rhombohedral PtNiSr₃O₆ in R3̄c, no. 167
functional: DFT-HSE06
theoretical lowest direct bandgap: 4.32 eV
theoretical band gap with SOC: 4.07 eV

O3-CrKS₂
functional: DFT-HSE06
theoretical lowest direct bandgap: 2.88 eV

RbV2O6H in C2/c
functional: DFT-HSE06
theoretical lowest direct bandgap: 4.80 eV
theoretical band gap with SOC: 4.76 eV

monoclinic C₄H₇NO₄ in C2/c, no. 15
functional: DFT-HSE06
theoretical lowest direct bandgap: 6.42 eV
theoretical band gap with SOC: 6.42 eV

monoclinic NiF₃ in P2/m, no. 10
functional: DFT-HSE06
theoretical lowest direct bandgap: 5.05 eV

monoclinic CaAgC₂O₆ in C2/c, no. 15
functional: DFT-HSE06
theoretical lowest direct bandgap: 1.50 eV

monoclinic Fr₄CmO₄ in C2/m, no. 12
functional: DFT-HSE06
theoretical lowest direct bandgap: 1.93 eV
theoretical band gap with SOC: 1.79 eV

monoclinic SnSrGe₂S₆ in C2/c, no. 15
functional: DFT-HSE06
theoretical lowest direct bandgap: 2.14 eV
theoretical band gap with SOC: 2.05 eV
theoretical E_g^dir (with SOC): 2.13 eV

Fr2SiB4O9 in C2
functional: DFT-r2SCAN
theoretical lowest direct bandgap: 5.02 eV
theoretical band gap with SOC: 5.00 eV
theoretical E_g^dir (with SOC): 5.02 eV

CsYCuBr5 in C2/c
functional: DFT-HSE06
theoretical lowest direct bandgap: 3.57 eV
theoretical band gap with SOC: 3.55 eV

monoclinic SnMgI₄ in C2/m, no. 12
functional: r²SCAN+rVV10
theoretical lowest direct bandgap: 2.47 eV
theoretical band gap with SOC: 2.14 eV

triclinic C₂₂H₃₀MnN₁₂O₈ in P1̄, no. 2
functional: DFT-HSE06
theoretical lowest direct bandgap: 3.56 eV